Simulation summary

## sapphire (aluminium oxide), interstitial rhodium (Rh_i), charge +2, spin 1/2, about Ci symmetry, nucleus: O with 4 Al at 1.90 to 2.10 Å and 1 Rh at 2.01 Å, 2.01 Å from the atom with the most spin, mean of 4 alike
PBEsol on HSE06 geometries results
¹⁷O A_iso: -10.0 MHz
¹⁷O anisotropic hfi parameter (A∥ − a)/2: -3.05 MHz
eQV_zz/h at the ¹⁷O nucleus: -3.50 MHz
net unpaired spin inside the atomic Voronoi polyhedron: 0.013 electrons